First-principles data

When a two-atom system of uncharged Ga and Cd in free space (most stable electronic state found, E = 0 for the dissociated atoms) is calculated with scalar-relativistic ωB97M-V (remark: not checked against measurements), the interaction energy (0.7 Å apart) is 690.5 eV, the interaction energy (0.8 Å apart) is 426.4 eV, the interaction energy (0.9 Å apart) is 270.6 eV, the interaction energy (1 Å apart) is 172.1 eV, the interaction energy (1.1 Å apart) is 107.9 eV and the interaction energy (1.2 Å apart) is 68.44 eV.
We ran scalar-relativistic MP2 on a two-atom system of uncharged V and Kr in free space (most stable electronic state found, E = 0 for the dissociated atoms) (remark: not checked against measurements) and found that its interaction energy (2.8 Å apart) is 0.060 eV and its interaction energy (3 Å apart) is 0.023 eV.
We ran scalar-relativistic r2SCAN on a two-atom system of uncharged Co and In in free space (most stable electronic state found, E = 0 for the dissociated atoms) (remark: not checked against measurements) and found that its interaction energy (0.7 Å apart) is 610.9 eV, its interaction energy (0.8 Å apart) is 370.5 eV and its interaction energy (0.9 Å apart) is 234.6 eV.
When an isolated pair of neutral P and Fe atoms (lowest electronic state found, relative to the separate atoms) is calculated with scalar-relativistic Hartree-Fock (remark: not checked against measurements), the interaction energy (1.1 Å apart) is 41.24 eV, the interaction energy (1.2 Å apart) is 27.20 eV, the interaction energy (1.3 Å apart) is 18.32 eV, the interaction energy (1.4 Å apart) is 12.52 eV, the interaction energy (1.5 Å apart) is 8.684 eV and the interaction energy (1.6 Å apart) is 5.999 eV.